Simulation summary

Q: What does r2SCAN give for an In atom (neighbours O at 2.05, 2.08, 2.14, 2.15 and 2.18 Å; nearest metal Zn at 3.03 Å; 5.15 Å from the defect) at an O vacancy holding one H (charge 0; as H on metal; the missing O was bonded to 1 Ga and 2 Zn; nearest metals Ga at 1.7 Å, Zn at 1.8 Å, Zn at 1.8 Å, In at 3.1 Å and Zn at 3.5 Å) in low-density a-InGaZnO₄ (ρ = 5.24 g/cm³) (remark: not checked against measurements; a learned potential made the glass; it may ionize in a larger cell; this method's Ga and In couplings were 30 to 70% too small in two measured radicals; the isotropic part lacks core polarization; this form is never the stable one in HSE06)?
A: The isotropic ¹¹⁵In hyperfine coupling is 116 MHz, the principal ¹¹⁵In hyperfine value (smallest in size) is 113 MHz, the principal ¹¹⁵In hyperfine value (middle in size) is 114 MHz and the principal ¹¹⁵In hyperfine value (largest in size) is 122 MHz.